Crystal, System, Method, Remark, Thermodynamic transition level ε(0/-1) relative to the valence band maximum of amorphous Si3N4 [eV], "Thermodynamic transition level (0/-1), energy below the conduction band minimum of amorphous Si3N4 [eV]", Thermodynamic transition level ε(0/-1) relative to the valence band maximum of amorphous SiO2 [eV], "Thermodynamic transition level (0/-1), energy below the conduction band minimum of amorphous SiO2 [eV]"
O vacancy near the SiO2/Si3N4 interface, "d = 0.2 Å from interface 1 into a-Si3N4, local coordination 2 × Si", HSE06 hybrid DFT, one site in one model; the carrier is trapped on other atoms nearby; this method missed its lab check, 3.44, 1.00, 5.86, 1.61